[DFT (PBEsol)] SrGdCuO4 (space group I4mm): formation enthalpy = -2.32 eV atom⁻¹